## amorphous Ga-Zn oxide (Ga:Zn = 5:1), O atom (neighbours Ga at 1.80 Å (which has 4 O), Ga at 1.86 Å (4 O), Zn at 1.99 Å (4 O)), defect-free, quenched sample 3, 1 eV broadening, energy scale calibrated to ZnO's measured peak
LAK with a full core hole on r2SCAN geometries results
remark: not checked against measurements; a learned potential made the glass
peak absorption cross section at the oxygen K edge (1st peak out of 3): 0.93 Mb
O K-edge XANES peak height (absolute cross section, 2nd of 3 peaks): 0.94 Mb
O K-edge XANES intensity at the top of peak 3 of 3 (as a cross section): 0.39 Mb